Calculated properties

Task: estimate the r²SCAN+rVV10 result for the (11-20) surface of ordered AlSe0.5S0.5 (space group P3m1, No. 156).
Answer: ionization energy 4.67 eV

Q: What does r2SCAN give for the (110) surface of Mo2NbO6 (space group P4_2/mnm, No. 136)?
A: The ionization energy is 5.24 eV.

Task: estimate the r²SCAN+rVV10 result for the (10-10) surface of HgCsBr3 (space group P3_121, No. 152).
Answer: ionization energy 6.67 eV

Task: estimate the r²SCAN+rVV10 result for the (010) surface of MgCaF4 (space group Cmc2_1, No. 36).
Answer: ionization energy 8.43 eV

Q: What does r2SCAN give for the (0001) surface of Bi2Ge2Se5 (space group P-3m1)?
A: The ionization energy is 5.62 eV.

Task: estimate the r2SCAN result for the (100) surface of InSI (space group P21/c).
Answer: ionization energy 6.71 eV

Q: What does r2SCAN give for the (30-1) surface of YSc3O6 (space group P21/m)?
A: The ionization energy is 6.22 eV.

Q: What does r2SCAN give for the (0001) surface of Bi2Mg4O9 (space group P-3c1)?
A: The ionization energy is 6.16 eV.

Q: What does r2SCAN give for the (001) surface of ordered Sn0.75Ge0.25O2 (space group Immm, No. 71)?
A: The ionization energy is 7.75 eV.

Q: What does r2SCAN give for the (01-1) surface of BiZrO4 (space group P-1)?
A: The ionization energy is 6.08 eV.

Task: estimate the r2SCAN result for the (100) surface of Ge3P4 (space group P-43m, No. 215).
Answer: ionization energy 5.20 eV

Q: What does r²SCAN+rVV10 give for the (010) surface of NO2TaF6 (space group Cmmm, No. 65)?
A: The ionization energy is 9.89 eV.